{"compound": "2H-molybdenum(IV) selenide", "system": "N_Se center", "method": "DD-RSH-CAM", "r_min(N–Mo), charge state q = -1 [angstrom]": 1.99, "N dopant offset from the lattice site at q = -1 [angstrom]": 0.69}